Simulation summary

r2SCAN meta-GGA run on GeVCSn in Pmm2, #25 finished: D(E) averaged from about 0.2 eV below to about 0.2 eV above E_F = 0.668 states/eV per atom, average Fermi velocity = 3.706 10⁵ m/s
GGA-PBEsol run on Cd2SSe in P4/mmm, started as Pmm2 (remark: doubtful) finished: D(E) averaged from about 0.2 eV below to about 0.2 eV above E_F = 0.128 states/eV per atom
GGA-PBE run on ordered Zr0.75Ti0.25N in R-3m, #166 finished: D(E) averaged from about 0.2 eV below to about 0.2 eV above E_F = 0.331 states/eV per atom
GGA-PBE run on cadmium vanadium nitride CdVN2 in R-3m, #166, lattice parameters set to MnVN2 values (remark: doubtful) finished: D(E) averaged from about 0.2 eV below to about 0.2 eV above E_F = 0.235 states/eV per atom, spin polarisation in the vicinity of the Fermi level = 79.36 %
vdW-DF run on TaWS3Se in P3m1, #156 finished: D(E) averaged from about 0.2 eV below to about 0.2 eV above E_F = 0.438 states/eV per atom
GGA-PBEsol run on intermetallic IrAg2NiAl4 in Pmm2, #25 finished: D(E) averaged from about 0.2 eV below to about 0.2 eV above E_F = 0.320 states/eV per atom
GGA-PBE run on AgCu2Bi in F-43m finished: D(E) averaged from about 0.2 eV below to about 0.2 eV above E_F = 0.359 states/eV per atom, average Fermi velocity = 7.641 10⁵ m/s
TPSS run on Hf4ZrC2N3 in Imm2 finished: D(E) averaged from about 0.2 eV below to about 0.2 eV above E_F = 0.265 states/eV per atom
RPBE run on intermetallic AgIn in P-6m2, #187 finished: D(E) averaged from about 0.2 eV below to about 0.2 eV above E_F = 0.311 states/eV per atom, average Fermi velocity = 11.23 10⁵ m/s
DFT-LDA run on intermetallic TiAl in P4/nmm, #129, ε_[110] = +3%, uniaxial finished: D(E) averaged from about 0.2 eV below to about 0.2 eV above E_F = 0.961 states/eV per atom
GGA-PBE run on potassium iron arsenide KFe2As2 in I4/mmm, #139 finished: D(E) averaged from about 0.2 eV below to about 0.2 eV above E_F = 0.804 states/eV per atom, spin polarisation in the vicinity of the Fermi level = -61.71 %, highest spin magnetic moment among all atomic sites = 0.979 Bohr magnetons
optB86b-vdW run on Ti3Co3GeSi2 in P-62m, #189, +1.6% biaxial strain in (0001), no Poisson relaxation finished: D(E) averaged from about 0.2 eV below to about 0.2 eV above E_F = 0.847 states/eV per atom